Computed values

- sapphire (Al2O3), Al(i) defect, charge +3, S6 symmetry: RPBE at r2SCAN's lattice mean separation of the defect's aluminum atom from 6 neighbouring oxygen atoms 1.867 Å